{"compound": "O vacancy capturing one H in amorphous In-Zn-O (In:Zn = 1:5)", "method": "HSE06 (relaxed in HSE06)", "remark": "a learned potential made the glass; not checked against measurements; leaves out levels buried in the valence band; some of its traps are shallow in r2SCAN, and may ionise in a larger cell", "σ_sites of the occupied KS defect level, charge -1 [eV]": 0.33}
{"compound": "O vacancy capturing one H in amorphous In-Sb-O (In:Sb = 5:1)", "method": "r2SCAN", "remark": "a learned potential made the glass; not checked against measurements; leaves out levels buried in the valence band; some of its traps are shallow in r2SCAN, and may ionise in a larger cell", "σ_sites of the occupied KS defect level, charge -1 [eV]": 0.22}